Computed values

Q: What does r2SCAN+rVV10 give for C9H4ClErN2O8 (#2)?
A: The formation energy is -0.64 eV per atom.

Task: estimate the r²SCAN result for the (10-11) surface of LaMg2Ni9 (#166) (La termination above Ni).
Answer: vacuum work function 2.71 eV

Task: estimate the r2SCAN with HSE06 band edges result for a vacancy on the O sublattice in Sc2WO6 (#136) (4f position, fractional coordinates 0.29, 0.29, 0, optimal growth conditions for forming this defect) (remark: further charges may be stable).
Answer: formation energy E_f of the defect with charge +2 for a Fermi level at the top of the valence band -3.49 eV and formation energy E_f of the defect with charge +1 for a Fermi level at the top of the valence band -0.46 eV

Task: estimate the r2SCAN+rVV10 with HSE06 band edges result for a vacancy on the Te sublattice in CdZn4Te4S (#44) (crystallographic site 4d, (x, y, z) = (0, 0.1, 0.3)).
Answer: (2+/0) level relative to the valence band maximum 0.70 eV, (2+/0) level's depth below the conduction band minimum 1.31 eV, (0/2−) level relative to the valence band maximum 1.52 eV and (0/2−) level's depth below the conduction band minimum 0.49 eV